First-principles data

| Formula | Symmetry | System | Method | Remark | e²qQ/h for ⁶⁹Ga [MHz] | Site spin magnetisation (Voronoi-cell integration) [electrons] |
|---|---|---|---|---|---|---|
| monoclinic Ga$_{2}$O$_{3}$ | - | $\mathrm{O_{i}}$, charge -1, spin 1/2, about Ci symmetry, nucleus: Ga with 4 O at 1.83 to 1.91 Å, 4.58 Å from the atom with the most spin, mean of 2 alike | DD-PBE0 on HSE06 geometries | this charge is never the stable one | 26.6 | 0.001 |
| wurtzite GaN | P63mc | Mg on Ga's site, charge 0, spin 1/2, about C1 symmetry, nucleus: Ga with 4 N at 1.94 to 1.95 Å, 4.85 Å from the atom with the most spin | r2SCAN on HSE06 geometries | may not be the lowest state of this charge; the cell is far too small for this state | 2.47 | -0.001 |
| ZnGaInO$_{4}$ | P2/m, no. 10 | ($\mathrm{Li_{Zn}}$–$\mathrm{N_{O}}$) defect complex, Ga and Zn ordered in rows, charge +3, spin 1/2, on the O site with 2 Ga and 2 Zn at a mean 1.99 Å, about C1 symmetry, nucleus: Ga with 5 O at 1.86 to 2.12 Å, 3.25 Å from the atom with the most spin | PBEsol on HSE06 geometries | - | 40.3 | 0.008 |